Simulation summary

compound  space group  functional  remark  energy of mixing from TiNb5Co6 and TiNb5Ni6 in the Immm structure [meV/atom]
orthorhombic Co₄Nb₅Ni₂Ti  Imm2, #44  DFT (PBEsol)  doubtful: the cell and its end members may not have kept one structure  4.966
orthorhombic Co₃Nb₅Ni₃Ti  Imm2, #44  DFT (PBEsol)  doubtful: the cell and its end members may not have kept one structure  7.217